DFT results

[Pb(OH)(H2O)4]⁺ in aqueous solution, roughly square pyramidal, singlet by B3LYP-D4/C-PCM with no outer waters -> Pb–OH distance 2.225 Å, minimum Pb–O(H2O) bond distance 2.615 Å, max. lead–water bond length r(Pb–O_w) 2.786 Å